Simulation summary

Within PBEsol + transition-state theory with r2SCAN vibrations, the V_Cu defect in tetragonal copper dialuminide (I4/mcm) (remark: the same calculation in r2SCAN missed its lab check on diffusion in compounds) is found to have a lg D of the migrating defect in the [001] direction (c axis), D in cm² s⁻¹, 300 °C of -8.8.
Within r2SCAN + transition-state theory with r2SCAN vibrations, the V_W defect in cubic tungsten (Im-3m) (remark: this method missed its lab check on diffusion in compounds, but not in pure metals) is found to have a log10 D_d (D_d in cm²/s, diffusivity of the defect itself, T = 300 °C) of -18.1.
the Al vacancy on Al/Rh-terminated CsCl-type RhAl(211) (ideal cut) was studied in r2SCAN + transition-state theory with r2SCAN vibrations (remark: this method missed its lab check on pure metals' adatoms; this ideal face wouldn't be stable in equilibrium), where its log10 of the surface-defect hopping diffusivity in cm²/s at 300 °C, transverse to [01-1] equals -25.9, its log10 of the surface diffusion coefficient for mass transport times layer thickness, δD_s in cm³/s, at 100 °C across [01-1] for the stoichiometric crystal equals -63.6, its log10 of the surface diffusion coefficient for mass transport times layer thickness, δD_s in cm³/s, at 300 °C across [01-1] for the stoichiometric crystal equals -44.1 and its log10 of the surface diffusion coefficient for mass transport times layer thickness, δD_s in cm³/s, at 400 °C across [01-1] for the stoichiometric crystal equals -38.7.
Within RPBE + transition-state theory with r2SCAN vibrations, Si_Ca–V_Ca defect complex in orthorhombic calcium monosilicide (Cmcm) (remark: the same calculation in r2SCAN missed its lab check on diffusion in compounds; a lower path may exist) is found to have a log10 D_d ∥ a (defect diffusivity in cm²/s, T = 300 °C) of -10.1.
The V_Al defect in hexagonal Al3Ir intermetallic (P63/mmc) was studied in RPBE + transition-state theory with r2SCAN vibrations (remark: the same calculation in r2SCAN missed its lab check on diffusion in compounds; the barrier is too low for transition-state theory; the crystal distorts easily, so it may depend on the cell), where its log₁₀(D_d / cm² s⁻¹) of the defect itself at 300 °C, perpendicular to the c axis equals -4.0.
Within r2SCAN + transition-state theory with r2SCAN vibrations, the Lu vacancy on Lu-terminated CrB-type LuSi(010) (ideal cut, lowest-energy termination) (remark: this method missed its lab check on pure metals' adatoms; uses lower magnetic states in which it wasn't relaxed; this ideal face wouldn't be stable in equilibrium) is found to have a log10 of the surface-defect hopping diffusivity in cm²/s at 300 °C, transverse to [001] of -27.8, a log10 of the surface diffusion coefficient for mass transport times layer thickness, δD_s in cm³/s, at 100 °C across [001] for the stoichiometric crystal of -55.7, a log10 of the surface diffusion coefficient for mass transport times layer thickness, δD_s in cm³/s, at 300 °C across [001] for the stoichiometric crystal of -39.5 and a log10 of the surface diffusion coefficient for mass transport times layer thickness, δD_s in cm³/s, at 400 °C across [001] for the stoichiometric crystal of -35.0.
Within r2SCAN + transition-state theory with r2SCAN vibrations, the silicon vacancy on the silicon-terminated (010) face of C49-type TiSi2 (ideal cut, lowest-energy termination) (remark: this method missed its lab check on pure metals' adatoms; this ideal face wouldn't be stable in equilibrium) is found to have a log10 of the surface-defect hopping diffusivity in cm²/s at 300 °C, transverse to [100] of -7.9, a log10 of the surface diffusion coefficient for mass transport times layer thickness, δD_s in cm³/s, at 100 °C across [100] for the stoichiometric crystal of -24.8, a log10 of the surface diffusion coefficient for mass transport times layer thickness, δD_s in cm³/s, at 300 °C across [100] for the stoichiometric crystal of -20.2 and a log10 of the surface diffusion coefficient for mass transport times layer thickness, δD_s in cm³/s, at 400 °C across [100] for the stoichiometric crystal of -19.0.
Within RPBE + transition-state theory with r2SCAN vibrations, a single zirconium atom adsorbed on the Al/Zr-terminated (001) face of ZrAl in the CrB structure (ideal cut) (remark: the same calculation in r2SCAN missed its lab check on pure metals' adatoms; its lowest form is Zr on Al's site plus Al adatom; uses lower magnetic states in which it wasn't relaxed; this ideal face wouldn't be stable in equilibrium) is found to have a log10 of the defect diffusion coefficient along [100] in cm²/s at 300 °C of -15.7.
Within r2SCAN + transition-state theory with r2SCAN vibrations, the Al adatom on Al/Cu-terminated D513 Cu2Al3(11-20) (ideal cut) (remark: this method missed its lab check on pure metals' adatoms; this ideal face wouldn't be stable in equilibrium) is found to have a log10 of the defect diffusion coefficient along [001] in cm²/s at 300 °C of -6.7.
Within RPBE + transition-state theory with r2SCAN vibrations, a single titanium atom adsorbed on the Si/Ti-terminated (010) face of TiSi in the FeB structure (ideal cut) (remark: the same calculation in r2SCAN missed its lab check on pure metals' adatoms; its lowest form is Ti on Si's site plus Si adatom; uses lower magnetic states in which it wasn't relaxed; this ideal face wouldn't be stable in equilibrium) is found to have a log10 of the surface-defect hopping diffusivity in cm²/s at 300 °C, transverse to [001] of -13.4, a log10 of the surface diffusion coefficient for mass transport times layer thickness, δD_s in cm³/s, at 100 °C across [001] for the stoichiometric crystal of -40.8, a log10 of the surface diffusion coefficient for mass transport times layer thickness, δD_s in cm³/s, at 300 °C across [001] for the stoichiometric crystal of -29.5 and a log10 of the surface diffusion coefficient for mass transport times layer thickness, δD_s in cm³/s, at 400 °C across [001] for the stoichiometric crystal of -26.4.
Within r2SCAN + transition-state theory with r2SCAN vibrations, the Si vacancy on Hf/Si-terminated CuAl2-type Hf2Si(101) (ideal cut, lowest-energy termination) (remark: this method missed its lab check on pure metals' adatoms; uses lower magnetic states in which it wasn't relaxed; this ideal face wouldn't be stable in equilibrium) is found to have a log10 of the surface-defect hopping diffusivity in cm²/s at 300 °C, transverse to [-1-11] of -26.9, a log10 of the surface diffusion coefficient for mass transport times layer thickness, δD_s in cm³/s, at 100 °C across [-1-11] for the stoichiometric crystal of -69.7, a log10 of the surface diffusion coefficient for mass transport times layer thickness, δD_s in cm³/s, at 300 °C across [-1-11] for the stoichiometric crystal of -48.4 and a log10 of the surface diffusion coefficient for mass transport times layer thickness, δD_s in cm³/s, at 400 °C across [-1-11] for the stoichiometric crystal of -42.5.
The V_Ru defect in hexagonal ruthenium metal (P63/mmc) was studied in PBEsol + transition-state theory with r2SCAN vibrations (remark: the same calculation in r2SCAN missed its lab check on diffusion in compounds, but not in pure metals), where its log₁₀(D_d / cm² s⁻¹) of the defect itself at 300 °C, perpendicular to the c axis equals -22.4.
The V_Al defect in monoclinic CuAl intermetallic (C2/m) (cell with β = 125°) was studied in RPBE + transition-state theory with r2SCAN vibrations (remark: the same calculation in r2SCAN missed its lab check on diffusion in compounds; its lowest form is Cu vacancy plus Cu on Al's site; the path runs obliquely to this direction), where its lg D of the migrating defect in the [001] direction (c axis), D in cm² s⁻¹, 300 °C equals -10.0.
Within PBEsol + transition-state theory with r2SCAN vibrations, the Si vacancy on Pt-terminated I4/mmm Pt2Si(101) (ideal cut, lowest-energy termination) (remark: the same calculation in r2SCAN missed its lab check on pure metals' adatoms; a lower path may exist; this ideal face wouldn't be stable in equilibrium) is found to have a log10 of the defect diffusion coefficient along [010] in cm²/s at 300 °C of -19.8, a log₁₀ δD (surface mass transport, cm³/s, 100 °C, along [010], stoichiometric) of -62.3, a log₁₀ δD (surface mass transport, cm³/s, 300 °C, along [010], stoichiometric) of -43.2 and a log₁₀ δD (surface mass transport, cm³/s, 400 °C, along [010], stoichiometric) of -37.8.
Within PBEsol + transition-state theory with r2SCAN vibrations, Au-Al divacancy in AuAl (P21/m) (cell with β = 92°) (remark: the same calculation in r2SCAN missed its lab check on diffusion in compounds; a lower path may exist) is found to have a log10 of the defect diffusion coefficient along the b axis in cm²/s at 300 °C of -5.3.
Within PBEsol + transition-state theory with r2SCAN vibrations, V_Ni-V_Si divacancy in orthorhombic dinickel silicide (Pnma) (remark: the same calculation in r2SCAN missed its lab check on diffusion in compounds; a lower path may exist) is found to have a lg D of the migrating defect in the [001] direction (c axis), D in cm² s⁻¹, 300 °C of -11.4.
V_Rh-V_Si divacancy in orthorhombic rhodium silicide (Pnma) was studied in r2SCAN + transition-state theory with r2SCAN vibrations (remark: this method missed its lab check on diffusion in compounds; a lower path may exist), where its log10 of the defect diffusion coefficient along the b axis in cm²/s at 300 °C equals -14.9.
Within RPBE + transition-state theory with r2SCAN vibrations, Ru_Al–V_Al defect complex in tetragonal Ru2Al3 intermetallic (I4/mmm) (remark: the same calculation in r2SCAN missed its lab check on diffusion in compounds; its lowest form is Ru vacancy plus 2 × Ru on Al's site; a lower path may exist; uses lower magnetic states in which it wasn't relaxed) is found to have a lg D of the migrating defect in the [001] direction (c axis), D in cm² s⁻¹, 300 °C of -21.3.
The V_Si defect in orthorhombic ruthenium silicide (Ru2Si) (Pnma) was studied in PBEsol + transition-state theory with r2SCAN vibrations (remark: the same calculation in r2SCAN missed its lab check on diffusion in compounds; its lowest form is Ru vacancy plus Ru on Si's site), where its lg D of the migrating defect in the [001] direction (c axis), D in cm² s⁻¹, 300 °C equals -24.0.
a single zirconium atom adsorbed on the Si/Zr-terminated (001) face of ZrSi in the CrB structure (ideal cut) was studied in PBEsol + transition-state theory with r2SCAN vibrations (remark: the same calculation in r2SCAN missed its lab check on pure metals' adatoms; its lowest form is Zr on Si's site plus Si adatom; this ideal face wouldn't be stable in equilibrium), where its log10 of the surface-defect hopping diffusivity in cm²/s at 300 °C, transverse to [100] equals -21.7, its log10 of the surface diffusion coefficient for mass transport times layer thickness, δD_s in cm³/s, at 100 °C across [100] for the stoichiometric crystal equals -61.3, its log10 of the surface diffusion coefficient for mass transport times layer thickness, δD_s in cm³/s, at 300 °C across [100] for the stoichiometric crystal equals -42.5 and its log10 of the surface diffusion coefficient for mass transport times layer thickness, δD_s in cm³/s, at 400 °C across [100] for the stoichiometric crystal equals -37.2.
Within PBEsol + transition-state theory with r2SCAN vibrations, the homoepitaxial Cu adatom on fcc Cu(110) (ideal cut) (remark: the same calculation in r2SCAN missed its lab check) is found to have a log10 of the defect diffusion coefficient along [-110] in cm²/s at 300 °C of -5.1, a base-10 logarithm of the surface mass-transport coefficient δD in cm³ s⁻¹ in the [-110] direction at 100 °C of -19.7, a base-10 logarithm of the surface mass-transport coefficient δD in cm³ s⁻¹ in the [-110] direction at 300 °C of -16.2 and a base-10 logarithm of the surface mass-transport coefficient δD in cm³ s⁻¹ in the [-110] direction at 400 °C of -15.2.
V_Hf on the Al/Hf-terminated (001) surface of CrB-type HfAl (ideal cut) was studied in r2SCAN + transition-state theory with r2SCAN vibrations (remark: this method missed its lab check on pure metals' adatoms; its lowest form is Al vacancy plus Al on Hf's site; uses lower magnetic states in which it wasn't relaxed; this ideal face wouldn't be stable in equilibrium), where its log10 of the defect diffusion coefficient along [100] in cm²/s at 300 °C equals -16.4, its log₁₀ δD (surface mass transport, cm³/s, 100 °C, along [100], stoichiometric) equals -42.1, its log₁₀ δD (surface mass transport, cm³/s, 300 °C, along [100], stoichiometric) equals -30.5 and its log₁₀ δD (surface mass transport, cm³/s, 400 °C, along [100], stoichiometric) equals -27.3.
Within PBEsol + transition-state theory with r2SCAN vibrations, the Co adatom on Si-terminated fluorite CoSi2(111) (ideal cut, lowest-energy termination) (remark: the same calculation in r2SCAN missed its lab check on pure metals' adatoms; the vibrations may not be converged with the k-points; a lower form of the defect may exist; the vibrations' electronic state is unsure; this ideal face wouldn't be stable in equilibrium) is found to have a log10[D_defect (cm²/s)] at T = 300 °C of -17.5, a log10 of the surface mass-transport diffusivity δD (cm³/s) at 100 °C, stoichiometric crystal of -47.6, a log10 of the surface mass-transport diffusivity δD (cm³/s) at 300 °C, stoichiometric crystal of -35.0 and a log10 of the surface mass-transport diffusivity δD (cm³/s) at 400 °C, stoichiometric crystal of -31.4.
Within PBEsol + transition-state theory with r2SCAN vibrations, the V_Al defect in cubic Al2Ca intermetallic (Fd-3m) (remark: the same calculation in r2SCAN missed its lab check on diffusion in compounds) is found to have a log10 D_d (D_d in cm²/s, diffusivity of the defect itself, T = 300 °C) of -8.8.
The V_Pt defect in cubic PtAl intermetallic (P213) was studied in r2SCAN + transition-state theory with r2SCAN vibrations (remark: this method missed its lab check on diffusion in compounds), where its log10 D_d (D_d in cm²/s, diffusivity of the defect itself, T = 300 °C) equals -21.9.
The V_Ti defect in hexagonal pentatitanium trisilicide (P63/mcm) was studied in RPBE + transition-state theory with r2SCAN vibrations (remark: the same calculation in r2SCAN missed its lab check on diffusion in compounds), where its log₁₀(D_d / cm² s⁻¹) of the defect itself at 300 °C, perpendicular to the c axis equals -26.0.
Within PBEsol + transition-state theory with r2SCAN vibrations, V_Si on the Si-terminated (210) surface of CsCl-type RuSi (ideal cut, lowest-energy termination) (remark: the same calculation in r2SCAN missed its lab check on pure metals' adatoms; this ideal face wouldn't be stable in equilibrium) is found to have a log10 of the surface-defect hopping diffusivity in cm²/s at 300 °C, transverse to [001] of -21.8, a log10 of the surface diffusion coefficient for mass transport times layer thickness, δD_s in cm³/s, at 100 °C across [001] for the stoichiometric crystal of -45.4, a log10 of the surface diffusion coefficient for mass transport times layer thickness, δD_s in cm³/s, at 300 °C across [001] for the stoichiometric crystal of -32.8 and a log10 of the surface diffusion coefficient for mass transport times layer thickness, δD_s in cm³/s, at 400 °C across [001] for the stoichiometric crystal of -29.3.
Within PBEsol + transition-state theory with r2SCAN vibrations, the Al vacancy on Al/Sc-terminated C15 Al2Sc(110) (ideal cut, lowest-energy termination) (remark: the same calculation in r2SCAN missed its lab check on pure metals' adatoms; its lowest form is Al vacancy plus Al on Sc's site plus Sc on Al's site; this ideal face wouldn't be stable in equilibrium) is found to have a log10 of the surface-defect hopping diffusivity in cm²/s at 300 °C, transverse to [-110] of -19.3, a log10 of the surface diffusion coefficient for mass transport times layer thickness, δD_s in cm³/s, at 100 °C across [-110] for the stoichiometric crystal of -48.2, a log10 of the surface diffusion coefficient for mass transport times layer thickness, δD_s in cm³/s, at 300 °C across [-110] for the stoichiometric crystal of -34.1 and a log10 of the surface diffusion coefficient for mass transport times layer thickness, δD_s in cm³/s, at 400 °C across [-110] for the stoichiometric crystal of -30.1.
The Sc_i defect in orthorhombic scandium monosilicide (Cmcm) was studied in r2SCAN + transition-state theory with r2SCAN vibrations (remark: this method missed its lab check on diffusion in compounds; uses lower magnetic states in which it wasn't relaxed), where its log10 of the defect diffusion coefficient along the b axis in cm²/s at 300 °C equals -15.4.
the Al adatom on fcc Al(110) (ideal cut) was studied in RPBE + transition-state theory with r2SCAN vibrations (remark: the same calculation in r2SCAN missed its lab check; this ideal face wouldn't be stable in equilibrium), where its log10 of the defect diffusion coefficient along [-110] in cm²/s at 300 °C equals -5.6.
V_Al-V_Nb divacancy in tetragonal niobium trialuminide (I4/mmm) (D022 structure) was studied in PBEsol + transition-state theory with r2SCAN vibrations (remark: the same calculation in r2SCAN missed its lab check on diffusion in compounds; a lower path may exist), where its log₁₀(D_d / cm² s⁻¹) of the defect itself at 300 °C, perpendicular to the c axis equals -23.8.
Within PBEsol + transition-state theory with r2SCAN vibrations, the Al adatom on Al-terminated D513 Ni2Al3(10-10) (ideal cut, lowest-energy termination) (remark: the same calculation in r2SCAN missed its lab check on pure metals' adatoms) is found to have a log10 of the surface-defect hopping diffusivity in cm²/s at 300 °C, transverse to [010] of -7.1.